Simulation summary

[r²SCAN] Ca5Ir2Bi (Fmmm), neutral Ir vacancy, 32-atom supercell: density of states within about 0.4 eV of the Fermi energy = 0.441 states/eV per atom
[HSE] In3PSb2(11-20) surface (P-3m1), 6.0-Å-thick slab (remark: doubtful: it includes the strain energy of another functional's geometry): surface energy = 0.54 J m⁻²
[GGA-PBEsol] Ti6C5F (C2/m), neutral Ti vacancy (site 1 of 2), 36-atom cell, from the pure elements: ΔE_f = 6.55 eV
[GGA-PBEsol] KHg2AlS4(001) surface (I222), 12.7-Å-thick slab: conduction band minimum below the vacuum level = 4.24 eV